With HISS, we obtain for Pt on Si's site near the interface of SiO2 on Si(001) (model 3) (3.4 Å into the Si from interface 1) (remark: one site in one model; one charge is only metastable) a (+1/0) charge transition level above the Si VBM of -0.04 eV and a (-1/-2) charge transition level above the Si VBM of 1.65 eV.
With PBEsol + non-self-consistent spin-orbit coupling on rescaled r2SCAN geometries, we obtain for a free-standing 0.47 nm diameter [010] nanowire of PdSi in Pnma (4 atoms per repeat, as Pd2Si2, 300 K, current along the wire) (remark: not checked against measurements; gapped, so only thermal carriers conduct and the value is very unsure) a Sharvin conductance of 0.183 G₀, a ballistic conductance per unit cross-sectional area of 0.0836 ×10¹⁵ S/m², a ratio of ballistic conductance per cross-sectional area to that of the bulk of 0.170 and a ratio of electrical conductivity to that of the bulk for a common constant relaxation time of 0.107.
With r2SCAN+rVV10, we obtain for one Ne atom in amorphous MgSiO3 network (at one cell's lowest site, centred 2.51 Å from the nearest atom of the undisturbed glass, closest contact Ne to Mg 2.49 Å, at rest) (remark: a learned potential made the glass; bonds of the glass change) a neon partial charge from Bader analysis of -0.03 e, a largest shift in position of a host atom of 0.66 Å and a strain energy of the glass network of -0.02 eV.
With PBE0-D3(BJ) on r2SCAN+rVV10 geometries, we obtain for the reaction C-C + HBr → C-Br + H-C of one molecule with one C-C bond in hydrogenated amorphous carbon (a-C:H) with 36% H (modelled as C96H54) (at one 1.58 Å bond picked for a low transition state, with the attacked C bonded to 1 H and 2 C, and the leaving C to 4 C at angles of 91°, 113° and 133° to the bond) (remark: barely checked against measurements; the glass is a bond-switching model; probably about 0.2 eV too low, to judge by coupled cluster on molecules; the highest of 2 saddles) a ΔE‡ (relative to the separated gas molecule and glass) of 0.35 eV and a barrier to reaction from the molecule's energetically most favourable state beside the bond of 0.87 eV.
Calculations on a 3-layer stack of α-In2Se3-type In2S3 (fourfold side up) in AcBbA BaCcB CbAaC stacking (sites lettered from the bottom, anions in capitals) with rev-vdW-DF2 (remark: not checked against measurements; rough, as the gap is nearly or fully closed) yield an absolute VBM position (referenced to the vacuum above) of -4.415 eV and an E_CBM w.r.t. the vacuum above the top surface of -4.464 eV.
With LAK on r2SCAN geometries, we obtain for an O atom (bonded to 2 In and 2 Zn at 1.97 to 2.19 Å) in amorphous oxide of In and Zn in the atomic ratio 1:2 (defect-free, quenched sample 3) (remark: such values missed their lab check; a learned potential made the glass) a ¹⁷O quadrupole coupling constant (C_Q) of 3.11 MHz.
With r2SCAN+rVV10, we obtain for antipolar orthorhombic (Pbca) Hf0.25Zr0.75O2 with Sc on 6.25% of the cation sites and compensating vacancies on 1.56% of the O sites (stress-free, one quasi-random Zr23Hf7Sc2O63 cell) (remark: not checked against measurements) a shortest edge length of the pseudo-cubic unit cell of 5.024 Å, an intermediate pseudocubic lattice parameter of 5.086 Å and a longest pseudocubic lattice parameter of 5.243 Å.
With HSE06, we obtain for the Ca_Hf–H_i complex in monoclinic hafnium oxide (net spin 1 μB at charge 0 and 0 μB at charge -1) (remark: one charge is never the lowest (negative U); such values missed their lab check) an effective phonon energy at charge 0, 0/-1 configuration coordinate of 28 meV, a reorganization energy in charge state -1, from the optimized geometry of charge state 0 of 1.55 eV, a Huang–Rhys S of the final charge state -1 after a vertical transition at the geometry of charge state 0 of 46, an effective phonon energy at charge -1, 0/-1 configuration coordinate of 30 meV and an emission bandwidth at 0 K for electron capture by a center of charge 0 of 0.62 eV.
With r2SCAN on r2SCAN+rVV10 geometries, we obtain for a C atom (bonded to 3 H and N; C-N 1.47 Å; one of 9 alike) of intact adsorbed Ta(NMe2)5 on clean monoclinic ZrO2(-111) surface (coverage 0.75 per nm²) (remark: partly dissociated, with a bond stretched by over 18%) a ground-state QTAIM charge of C of 0.36 e, a q_Bader(C) with the core hole (hole charge included) of -0.78 e, a Bader electrons gained by the adsorbate upon core-hole creation (overestimates the charge transfer) of 0.14 and an initial-state C 1s CLS range over like atoms (max − min) of 0.61 eV.
With harmonic transition-state theory on rev-vdW-DF2, we obtain for the elementary step OH* → H* + O* on the Si-terminated Mo3Si(110) surface bearing 17.7 pre-adsorbed Si per nm² (1.35 nm² cell) (remark: this method missed its lab check on clean surfaces' barriers; the surface itself rearranges; the layer rearranges into a lower form than its reference; the search may have missed a lower arrangement of the layer; the barrier may be too low, as DFT didn't follow the whole path) a log10 of the reverse rate constant in s⁻¹ at 300 °C, per site at unit coverages of -0.5.
Calculations on the B_Si–C_N complex in beta-silicon nitride (on the N site with 3 Si neighbours at a mean 1.73 Å, net spin 0 μB at charge +2 and 1 μB at charge +1) with r²SCAN (remark: a lower electronic state was found; one charge would lose its carrier to a band; such values missed their lab check) yield a reorganization energy in charge state +2, from the optimized geometry of charge state +1 of 0.62 eV, a Huang–Rhys S of the final charge state +2 after a vertical transition at the geometry of charge state +1 of 16, an effective phonon energy at charge +2, +2/+1 configuration coordinate of 30 meV, a reorganization energy in charge state +1, from the optimized geometry of charge state +2 of 1.97 eV, a Huang–Rhys S of the final charge state +1 after a vertical transition at the geometry of charge state +2 of 33 and an effective phonon energy at charge +1, +2/+1 configuration coordinate of 56 meV.
With r2SCAN-D4/SMD//B3LYP-D4, we obtain for the aqueous cleavage of the Si-O bond of Si(OH)3-OGe(OH)3 (a cluster model of SiGe's oxide) by HF with H3PO4 (3 further explicit waters, etchant at 1 mol/L, its parts already together, associative path) (remark: this method missed its lab check) an overall free-energy barrier ΔG‡ (25 °C, largest climb from the reactants or any earlier minimum) of 41.8 kJ mol⁻¹ and a log₁₀(k_TST/s⁻¹) per bond (25 °C, [preassociated etchant] = 1 M) of 5.5.